{"formula": "h-BN", "sg": "P6₃/mmc", "case": "boron-hydrogen pair (B_N–Hᵢ), measured cell parameters, net charge 0, electron spin 1/2, defect symmetry close to Cs", "xc": "r2SCAN on HSE06 geometries", "integrated spin density summed over all B sites [electrons]": 0.72, "integrated spin density summed over all H sites [electrons]": 0.07, "integrated spin density summed over all N sites [electrons]": 0.20}